First-principles data

At the DFT-PBEsol level, a film with its surfaces parallel to the (001) planes of Mo$_{2}$W (about 13 Å thick ({110} on the underlying cubic axes), with Ru for the outermost Mo) shows an E$_{vac}$ − E$_{F}$ of 4.7 eV.

According to RPBE, trigonal Al$_{2}$La$_{3}$O$_{9}$Ti [P$\bar{3}$m1] has a magnetic moment of 0.1 μB/atom.

At the DFT (r2SCAN) level, the (010) surface of monoclinic GaIn$_{3}$Sb$_{4}$ [Cm] (9.3 Å film) (remark: doubtful: it includes the strain energy of another functional's geometry) shows a surface energy σ of 0.4 J/m2.

According to DFT-PBE, the (110) surface of Pt2Mo-type MoNi$_{2}$ (4.2 Å film) has a DOS near E$_{F}$ (about ±0.2 eV) of 0.976 states/eV per atom.

At the PBE+D3(BJ) level, the (110) surface of orthorhombic GaInP$_{2}$ [Pmn2$_{1}$] (3.6 Å film) shows an ionisation energy of 4.7 eV.

At the optB88-vdW level, a vanadium-for-W substitution (site 1 of 2) in trigonal MoN$_{3}$W$_{2}$ [P31c] (1 in 12) shows a DOS near E$_{F}$ (about ±0.4 eV) of 0.548 states/eV per atom.

At the DFT (r2SCAN) level, tetragonal AlCo$_{2}$In$_{3}$Ni$_{2}$ [I4mm] (remark: doubtful: it includes the strain energy of another functional's geometry) shows an energy of mixing ΔE$_{mix}$ (reference states: CoNiIn$_{2}$ and CoNiAl$_{2}$, both in space group P4/mmm) of 43.94 meV atom⁻¹.

According to PBEsol+D3(BJ), a film with its surfaces parallel to the (110) planes of InSb (about 9 Å thick) has an ionisation energy of 4.5 eV.